PBEsol predicts that InLiO in #123 has a unit-cell parameter a of 2.983 Å and a cell parameter along the c axis of 4.461 Å.

PBE predicts that a zinc-for-aluminum substitution (next to 3 As and 1 P) in In₂Al₂P₃As in #160 (substituted fraction x = 1/8) has a unit-cell parameter a of 4.077 Å, a cell parameter along the c axis of 40.22 Å, an avg. dopant–NN distance (4 neighbors) of 2.454 Å and a ΔV_atom/V_atom of -0.174 %.

r2SCAN gives a tin-for-aluminum substitution (12-fold site) in La₃Al₁₁ in #12 (substituted fraction x = 1/22) a unit-cell parameter a of 13.89 Å, a cell parameter along the b axis of 10.14 Å, a cell parameter along the c axis of 4.457 Å, an avg. dopant–NN distance (12 neighbors) of 3.162 Å and a ΔV_atom/V_atom of 1.477 %.

PBEsol predicts that Fe₃Ni₂ in #12 has a unit-cell parameter a of 11.48 Å, a cell parameter along the b axis of 3.974 Å, a cell parameter along the c axis of 2.422 Å, a theoretical density of 8.680 g/cm^3, a mean nearest-neighbor separation of 2.399 Å and a conventional-cell β of 99.39 °.

PBE gives half-Heusler TiNiSi a unit-cell parameter a of 5.577 Å, a theoretical density of 5.155 g/cm^3, a mean nearest-neighbor separation of 2.415 Å and a minimum interatomic distance of 2.415 Å.

rVV10 gives a chlorine-for-selenium substitution in InGaSSe in #187 (substituted fraction x = 1/8) a unit-cell parameter a of 3.906 Å, a cell parameter along the c axis of 16.18 Å, an avg. dopant–NN distance (3 neighbors) of 2.615 Å and a ΔV_atom/V_atom of 0.122 %.

PBE+D3(BJ) predicts that trigonal Te in #154 has a unit-cell parameter a of 4.311 Å and a cell parameter along the c axis of 5.975 Å. Experiment gives it a = 4.46, c = 5.95 Å (trigonal).

PBEsol predicts that YAgGe in #157 has a unit-cell parameter a of 7.052 Å and a cell parameter along the c axis of 4.165 Å.

PBEsol predicts that Si substituting for P (site 4 of 4) in In3Ga2P4As in R3m (25% Si) has a unit-cell parameter a of 4.073 Å, a cell parameter along the c axis of 50.39 Å, an avg. dopant–NN distance (4 neighbors) of 2.499 Å and a ΔV_atom/V_atom of 1.498 %.

r2SCAN gives an antimony-for-germanium substitution (site 1 of 12) in Ge₃C in #8 (substituted fraction x = 1/36) a unit-cell parameter a of 6.337 Å, a cell parameter along the b axis of 3.659 Å, a cell parameter along the c axis of 24.15 Å, an avg. dopant–NN distance (3 neighbors) of 2.461 Å and a ΔV_atom/V_atom of 1.294 %.

PBE+D3(BJ) gives YLuCl6 in C2 a unit-cell parameter a of 6.769 Å, a cell parameter along the b axis of 11.68 Å, a cell parameter along the c axis of 6.377 Å, a theoretical density of 3.354 g/cm^3, a mean nearest-neighbor separation of 2.600 Å and a conventional-cell β of 110.6 °.

PBEsol predicts that Ga₄AlPAs₄ in #8 has a unit-cell parameter a of 13.17 Å, a cell parameter along the b axis of 3.973 Å and a cell parameter along the c axis of 9.730 Å.

PBE predicts that Sc₃Al₂N₅ in #12 has a unit-cell parameter a of 9.627 Å, a cell parameter along the b axis of 4.415 Å, a cell parameter along the c axis of 6.791 Å, a theoretical density of 4.136 g/cm^3, a mean nearest-neighbor separation of 2.090 Å and a conventional-cell β of 133.9 °.

PBE predicts that ZrTiN₂ in #166 has a unit-cell parameter a of 3.137 Å and a cell parameter along the c axis of 30.65 Å.

r2SCAN predicts that LaTh₃Zn₂ in #42 has a unit-cell parameter a of 5.438 Å, a cell parameter along the b axis of 10.93 Å, a cell parameter along the c axis of 10.99 Å, a theoretical density of 9.822 g/cm^3, a mean nearest-neighbor separation of 3.047 Å and a minimum interatomic distance of 2.719 Å.

r2SCAN predicts that BaHfS₃ in #140 has a unit-cell parameter a of 6.951 Å and a cell parameter along the c axis of 10.13 Å.

r2SCAN gives HfZr₃Si₄S₄ in #107 a unit-cell parameter a of 5.002 Å and a cell parameter along the c axis of 16.28 Å.

PBE predicts that Li₆ZnCl₈ in #225 has a unit-cell parameter a of 10.33 Å.

PBE predicts that Cd substituting for Au (site 3 of 3) in AgCuAu3Sn3 in Pm (8.33% Cd) has a unit-cell parameter a of 5.540 Å, a cell parameter along the b axis of 4.387 Å, a cell parameter along the c axis of 7.284 Å, an avg. dopant–NN distance (8 neighbors) of 2.910 Å and a ΔV_atom/V_atom of 0.620 %.

PBE predicts that CoPtSi4 in R-3m has a unit-cell parameter a of 3.898 Å and a cell parameter along the c axis of 19.83 Å.

PBE predicts that a sulfur-for-arsenic substitution (site 1 of 2) in Al₃P₂As in #1 (substituted fraction x = 1/4) has a unit-cell parameter a of 3.922 Å, a cell parameter along the b axis of 6.856 Å, a cell parameter along the c axis of 10.34 Å, an avg. dopant–NN distance (4 neighbors) of 2.448 Å and a ΔV_atom/V_atom of -1.552 %.

PBE gives PtNi₃Si₄ in #6 a unit-cell parameter a of 5.286 Å, a cell parameter along the b axis of 3.425 Å, a cell parameter along the c axis of 5.762 Å and a conventional-cell β of 90.21 °.

PBE gives a manganese-for-titanium substitution in TiHfCN in #123 (substituted fraction x = 1/8) (remark: doubtful) a unit-cell parameter a of 3.125 Å, a cell parameter along the c axis of 4.493 Å, an avg. dopant–NN distance (6 neighbors) of 2.227 Å and a ΔV_atom/V_atom of -0.827 %.

r2SCAN gives N substituting for O (next to 2 Ca and 2 Zn) in CaZn3O4 in Amm2 (6.25% N) a unit-cell parameter a of 3.361 Å, a cell parameter along the b axis of 7.880 Å, a cell parameter along the c axis of 8.330 Å, an avg. dopant–NN distance (4 neighbors) of 2.076 Å and a ΔV_atom/V_atom of 0.620 %.